DFT results

The reaction [C11H19O2]* + Mo(CO)6 → [C11H19O2]Mo(CO)5* + CO at a full inhibitor layer of 2,2,6,6-tetramethyl-3,5-heptanedione (enol) (bound by Hthd + NH2* → C11H19O2* + NH3; 1.7 per nm²), less one molecule per cell, on amorphous Si3N4 with 4.3 NH2 and 4.3 NH per nm² (1.16 nm² cell) was studied in r2SCAN+rVV10 (remark: one patch of a glass that a learned potential made; the reference layer relaxed to a lower form; the slab has a lower form), where its reacting Mo–O bond distance at the saddle point equals 2.69 angstrom and its reacting Mo–C bond distance at the saddle point equals 2.78 angstrom. Within r2SCAN+rVV10, the reaction [C2H3O2]* + Mo(cht)(CO)3 → [C2H3O2]Mo(cht)(CO)2* + CO (Mo(cht)(CO)3 = tricarbonyl(cycloheptatriene)molybdenum) at a full inhibitor layer of acetic acid (bound by AcOH → C2H3O2* + ½ H2; 5.6 per nm²), less one molecule per cell, on clean (100) surface of TiN (1.78 nm² cell) (remark: a spectator ligand has slipped on or left its metal; an unconfirmed saddle) is found to have a reacting Mo–O bond distance at the saddle point of 2.24 angstrom and a reacting Mo–C bond distance at the saddle point of 3.52 angstrom. Within r2SCAN+rVV10, the reaction Mo(CO)6 → Mo(CO)5* + CO at a full inhibitor layer of 1,2,4-triazole (bound by triazole + OH* → C2H2N3* + H2O; 2.7 per nm²), less one molecule per cell, on amorphous Al₂O₃ with 7.2 OH/nm² (1.11 nm² cell) (remark: one patch of a glass that a learned potential made; the slab has a lower form) is found to have a reacting Mo–O bond distance at the saddle point of 2.71 angstrom and a reacting Mo–C bond distance at the saddle point of 2.71 angstrom. The reaction [C2H3O2]* + Mo(MeCp)(CO)2(NO) → [C2H3O2]Mo(MeCp)(CO)(NO)* + CO (Mo(MeCp)(CO)2(NO) = dicarbonyl(methylcyclopentadienyl)(nitrosyl)molybdenum) at a full inhibitor layer of acetic acid (bound by AcOH → C2H3O2* + ½ H2; 7.4 per nm²), less one molecule per cell, on clean W(110) (1.48 nm² cell) was studied in r2SCAN+rVV10 (remark: an unconfirmed saddle), where its reacting Mo–O bond distance at the saddle point equals 2.49 angstrom and its reacting Mo–C bond distance at the saddle point equals 2.37 angstrom. The reaction [C5H7O2]* + MoO2Cl2 → Cl* + [C5H7O2]MoO2Cl* at a full inhibitor layer of acetylacetone (enol) (bound by Hacac + OH* → C5H7O2* + H2O; 2.0 per nm²), less one molecule per cell, on amorphous TiO₂ with 4.1 OH/nm² (1.46 nm² cell) was studied in r2SCAN+rVV10 (remark: one patch of a glass that a learned potential made), where its reacting Mo–O bond distance at the saddle point equals 1.99 angstrom, its reacting Cl–Ti bond distance at the saddle point equals 2.35 angstrom, its reacting Mo–Cl bond distance at the saddle point equals 3.76 angstrom and its reacting O–Ti bond distance at the saddle point equals 3.65 angstrom. Within r2SCAN+rVV10, the reaction [C5H13O2Si]* + Mo(cht)(CO)3 → [C5H13O2Si]Mo(cht)(CO)2* + CO (Mo(cht)(CO)3 = tricarbonyl(cycloheptatriene)molybdenum) at a full inhibitor layer of trimethoxy(propyl)silane (bound by Si(nPr)(OMe)3 + H* → SiC5H13O2* + CH4O; 2.8 per nm²) on amorphous SiO₂ with 4.1 OH/nm² (1.45 nm² cell) (remark: an unconfirmed saddle; one patch of a glass that a learned potential made; the slab has a lower form) is found to have a reacting Mo–O bond distance at the saddle point of 2.51 angstrom and a reacting Mo–C bond distance at the saddle point of 2.81 angstrom. The reaction MoCl5 → MoCl4* + Cl* at a full inhibitor layer of (dimethylamino)trimethylsilane (bound by SiMe3(NMe2) + H* → SiC3H9* + C2H7N; 3.9 per nm²), less one molecule per cell, on amorphous Ta₂O₅ with 4.7 OH/nm² (1.27 nm² cell) was studied in r2SCAN+rVV10 (remark: an unconfirmed saddle; one patch of a glass that a learned potential made; the slab has a lower form), where its reacting Mo–O bond distance at the saddle point equals 2.04 angstrom, its reacting Cl–Ta bond distance at the saddle point equals 2.90 angstrom, its reacting Mo–Cl bond distance at the saddle point equals 2.41 angstrom and its reacting O–Ta bond distance at the saddle point equals 2.27 angstrom. The reaction MoO2Cl2 → MoO2Cl* + Cl* at a full inhibitor layer of butylphosphonic acid (bound by BuPO3H2 + OH* → PC4H10O3* + H2O; 3.3 per nm²), less one molecule per cell, on amorphous HfO2 with 6.7 OH per nm² (1.19 nm² cell) was studied in r2SCAN+rVV10 (remark: one patch of a glass that a learned potential made), where its reacting Mo–O bond distance at the saddle point equals 2.24 angstrom, its reacting Cl–Hf bond distance at the saddle point equals 3.15 angstrom and its reacting Mo–Cl bond distance at the saddle point equals 2.71 angstrom. The reaction MoO2Cl2 → MoO2Cl* + Cl* at a full inhibitor layer of aniline (bound by aniline + OH* → C6H6N* + H2O; 4.3 per nm²) on amorphous InGaZnO4 with 6.9 OH per nm² (1.16 nm² cell) was studied in r2SCAN+rVV10 (remark: an unconfirmed saddle; one patch of a glass that a learned potential made; the slab has a lower form), where its reacting Mo–O bond distance at the saddle point equals 1.93 angstrom, its reacting Cl–Zn bond distance at the saddle point equals 2.33 angstrom, its reacting Mo–Cl bond distance at the saddle point equals 2.69 angstrom and its reacting O–Zn bond distance at the saddle point equals 2.25 angstrom. The reaction MoO2Cl2 → MoOCl2* + O* at a full inhibitor layer of acetic acid (bound by AcOH → C2H3O* + O* + ½ H2; 3.9 per nm²) on clean Mo(110) (1.54 nm² cell) was studied in r2SCAN+rVV10 (remark: its electronic state is in doubt), where its shorter of the two reacting Mo-O distances at the TS equals 2.09 angstrom and its max of the two reacting Mo-O distances at the TS equals 3.12 angstrom. Within r2SCAN+rVV10, the reaction MoCl5 → MoCl4* + Cl* at a full inhibitor layer of 3-hexyne (bound by hexyne + H* → C6H11*; 2.7 per nm²) on amorphous MoO₃ with an OH density of 4.1 nm⁻², as a model of native Mo oxide (1.46 nm² cell) (remark: an unconfirmed saddle; may be too low, as electrons probably enter the slab's coarsely sampled conduction band; one patch of a glass that a learned potential made) is found to have a shorter of the two reacting Mo-O distances at the TS of 1.71 angstrom, a max of the two reacting Mo-O distances at the TS of 2.48 angstrom, a shorter of the two reacting Cl-Mo distances at the TS of 2.32 angstrom and a max of the two reacting Cl-Mo distances at the TS of 3.31 angstrom.